Formula & Space group & Method & Result \\
\hline
Cl3FFe2 & No. 12 & r2SCAN+U+rVV10 & avg. Bader vol. (Fe) 10.6 Å^3; avg. Bader vol. (Cl) 27.7 Å^3; avg. Bader vol. (F) 14.2 Å^3 \\
GeRh2Ta & No. 139 & r2SCAN & avg. Bader vol. (Rh) 15.8 Å^3; avg. Bader vol. (Ta) 12.7 Å^3; avg. Bader vol. (Ge) 14.4 Å^3 \\
La2Cu3Zn & Fmmm & r2SCAN & avg. Bader vol. (La) 23.1 Å^3; avg. Bader vol. (Cu) 20.2 Å^3; avg. Bader vol. (Zn) 20.3 Å^3 \\
CuNi & No. 62 & r2SCAN & avg. Bader vol. (Ni) 11.1 Å^3; avg. Bader vol. (Cu) 10.8 Å^3 \\